Computed values

Formula & Symmetry & Functional & Remark & Formation energy [eV per atom] & experiment \\
\hline
SrMg$_3$S$_4$ & Cmmm, no. 65 & r2SCAN & - & -1.78 & - \\
ScHfTi$_2$O$_4$ & P2/m, no. 10 & HSE06 & doubtful: it includes the strain energy of another functional's geometry & -2.36 & - \\
SnMgSe2 & P63mc & LDA & - & -0.72 & - \\
Mn4Fe2GeSi & P-4m2 & PBEsol & doubtful & -0.31 & - \\
Hf3BN2 & Immm & r2SCAN & - & -1.57 & - \\
NbRh & Pm$\bar{3}$m, no. 221 & LDA & - & -0.17 & - \\
In$_5$Al$_3$P$_4$Sb$_4$ & R3m, no. 160 & r2SCAN+D4 & - & -0.29 & - \\
BaSrCa$_2$O$_4$ & Cmmm, no. 65 & PBEsol+D3(BJ) & - & -2.92 & - \\
K2PtAs2 & Cmcm & r2SCAN+SOC & - & -0.61 & - \\
CsHS & P2$_1$/m, no. 11 & LDA & doubtful: it includes the strain energy of another functional's geometry & -0.89 & CsHS (Pm-3m): formation enthalpy = -263.2 kJ/mol, or -0.9093 eV/atom \\
SrIn$_2$P$_2$ & P6$_3$/mmc, no. 194 & HSE06 & doubtful: it includes the strain energy of another functional's geometry & -0.70 & - \\
TiPd2Zn & P4/mmm & r2SCAN+D3(BJ)-ATM & - & -0.57 & - \\
ScVB$_4$ & P6/mmm, no. 191 & HSE06 & doubtful: it includes the strain energy of another functional's geometry & -0.91 & - \\
BaPtZnGa$_2$ & I$\bar{4}$m2, no. 119 & PET-MAD-S 1.6 (machine-learned potential) & - & -0.62 & - \\
Sn$_2$Si$_2$CGe$_3$ & Pmm2, no. 25 & vdW-DF3-opt2 & - & 0.34 & - \\
YAgAs & P63/mmc & HSE06 & - & -0.78 & - \\
Sn$_2$Bi$_2$STe$_4$ & R3m, no. 160 & r2SCAN & doubtful: it includes the strain energy of another functional's geometry & -0.26 & - \\
CuPdP & F$\bar{4}$3m, no. 216 & MACE-MPA-0 (machine-learned potential) & - & -0.21 & - \\
Ti$_4$IrRh & P4/mmm, no. 123 & r2SCAN+D3(BJ)-ATM+SOC & - & -0.73 & - \\
Mo$_3$HfS$_7$Te & P3m1, no. 156 & LDA & - & -1.18 & - \\
In2Ga2NAs3 & Cm & r2SCAN+D4 & - & -0.28 & - \\
CrAgTe4 & P2/m & PBEsol & not the ground state & -0.06 & - \\
MgCd$_2$HgO$_4$ & Cmmm, no. 65 & LDA & doubtful: it includes the strain energy of another functional's geometry & -1.47 & - \\
RhPtCu$_4$ & P4/mmm, no. 123 & optB86b-vdW & - & -0.01 & - \\
In$_3$B$_2$NAs$_4$ & R3m, no. 160 & HSE06 & - & 0.20 & - \\
spinel MgIn$_2$O$_4$ & Fd$\bar{3}$m, no. 227 & r2SCAN+rVV10 & - & -2.18 & - \\
ScAsSSe$_3$ & P1, no. 1 & optB88-vdW & - & -0.64 & - \\
Cu$_2$InGaSe$_4$ & I$\bar{4}$2m, no. 121 & PBEsol & - & -0.43 & - \\
In$_3$BP$_4$ & Amm2, no. 38 & PBEsol & - & 0.01 & - \\
Hg$_2$Zn$_3$S$_2$Te$_3$ & Imm2, no. 44 & r2SCAN+SOC & - & -0.48 & - \\
InGa$_3$Al$_2$P$_6$ & P3m1, no. 156 & MACE-MPA-0 (machine-learned potential) & - & -0.44 & - \\
SnZnS$_2$ & R3m, no. 160 & rev-vdW-DF2 & - & -0.56 & - \\